First-principles data

[HSE] diamond cubic Si (No. 227), complex formed by hydrogen in an interstitial position and a substitutional germanium impurity, charge 0, spin 1/2, about C3v symmetry, nucleus: Si with 4 Si at 2.34 to 2.36 Å, 5.66 Å from the atom with the most spin, mean of 3 alike (remark: this charge is never the stable one; probably depends on the cell's size): net spin on the atom (in its Voronoi cell) = 0.013 electrons, net s spin on the atom (in its PAW sphere) = 0.003 electrons, net p spin on the atom (in its PAW sphere) = 0.003 electrons
[r2SCAN on HSE06 geometries] alpha-quartz SiO2 (No. 154), complex formed by carbon incorporated on the silicon sublattice and carbon incorporated on the oxygen sublattice, charge -1, spin 1/2, about C1 symmetry, nucleus: C with 3 O at 1.39 to 1.42 Å and 1 C at 1.50 Å, part of the defect, 1.5 Å from the atom with the most spin (remark: this charge is never the stable one): net spin on the atom (in its Voronoi cell) = 0.005 electrons
[PBEsol on HSE06 geometries] sinoite (Si2N2O), complex formed by a missing oxygen atom and a nitrogen antisite on the oxygen site, charge +2, spin 1/2, about Cs symmetry, nucleus: Si with 1 O at 1.62 Å and 3 N at 1.71 to 1.73 Å, 3.88 Å from the atom with the most spin, mean of 2 alike: net spin on the atom (in its Voronoi cell) = 0.001 electrons
[HSE] beta-Si3N4, complex formed by hydrogen in an interstitial position and titanium incorporated on the silicon sublattice, charge 0, spin 1/2, about Cs symmetry, nucleus: Si with 4 N at 1.67 to 1.78 Å, 2.81 Å from the atom with the most spin: net spin on the atom (in its Voronoi cell) = 0.009 electrons, net s spin on the atom (in its PAW sphere) = 0.004 electrons, net p spin on the atom (in its PAW sphere) = 0.002 electrons, net d spin on the atom (in its PAW sphere) = 0.003 electrons
[r2SCAN on HSE06 geometries] 4H-SiC (No. 186), complex formed by a missing carbon atom and fluorine incorporated on the carbon sublattice, 4H polytype, charge +2, spin 1/2, on the quasi-cubic site of C and the quasi-cubic site of C, about C1 symmetry, nucleus: Si with 3 C at 1.86 to 1.91 Å and 1 Si at 2.60 Å, 3.2 Å from the atom with the most spin: net spin on the atom (in its Voronoi cell) = 0.190 electrons
[HSE] HfO2 (No. 29), silicon incorporated on the hafnium sublattice, charge +1, spin 1/2, about C1 symmetry, nucleus: Hf with 7 O at 2.01 to 2.48 Å, 2.48 Å from the atom with the most spin (remark: the electron may be partly the host's own): net spin on the atom (in its Voronoi cell) = -0.004 electrons, net d spin on the atom (in its PAW sphere) = -0.003 electrons
[PBEsol on HSE06 geometries] zinc-blende GaP, gallium self-interstitial, charge +2, spin 1/2, about Td symmetry, nucleus: Ga with 4 P at 2.34 to 2.45 Å, 4.86 Å from the atom with the most spin, mean of 4 alike: net spin on the atom (in its Voronoi cell) = 0.049 electrons
[r2SCAN on HSE06 geometries] hafnon (HfSiO4), complex formed by a missing oxygen atom and a missing oxygen atom, charge -1, spin 1/2, about C1 symmetry, nucleus: Hf with 7 O at 2.11 to 2.28 Å, 3.49 Å from the atom with the most spin (remark: this charge is never the stable one): net spin on the atom (in its Voronoi cell) = 0.139 electrons
[HSE] cassiterite (SnO2), missing oxygen atom, charge +1, spin 1/2, about C2v symmetry, nucleus: Sn with 5 O at 1.98 to 2.04 Å, 3.98 Å from the atom with the most spin: net spin on the atom (in its Voronoi cell) = 0.099 electrons, net s spin on the atom (in its PAW sphere) = 0.022 electrons, net p spin on the atom (in its PAW sphere) = 0.011 electrons, net d spin on the atom (in its PAW sphere) = 0.009 electrons, net f spin on the atom (in its PAW sphere) = 0.002 electrons
[PBEsol on HSE06 geometries] InGaZnO4 (No. 10), mercury incorporated on the gallium sublattice, Ga and Zn ordered in rows, charge 0, spin 1/2, about Cs symmetry, nucleus: Hg with 5 O at 2.09 to 2.21 Å, part of the defect, 2.18 Å from the atom with the most spin: net spin on the atom (in its Voronoi cell) = 0.178 electrons
[HSE] alpha-Al2O3, lanthanum incorporated on the aluminum sublattice, charge +2, spin 1, about C1 symmetry, nucleus: La with 10 O at 2.13 to 3.02 Å, part of the defect, 4.14 Å from the atom with the most spin: net spin on the atom (in its Voronoi cell) = 0.049 electrons, net s spin on the atom (in its PAW sphere) = 0.005 electrons, net p spin on the atom (in its PAW sphere) = 0.030 electrons, net d spin on the atom (in its PAW sphere) = 0.014 electrons, net f spin on the atom (in its PAW sphere) = 0.005 electrons
[PBEsol on HSE06 geometries] zinc-blende Si0.5Ge0.5, complex formed by a missing silicon atom and a missing germanium atom, an ordered alloy, charge -3, spin 1/2, about C1 symmetry, nucleus: Si with 3 Ge at 2.48 to 2.60 Å and 1 Si at 2.80 Å, 4.29 Å from the atom with the most spin (remark: sensitive to the k-mesh): net spin on the atom (in its Voronoi cell) = 0.010 electrons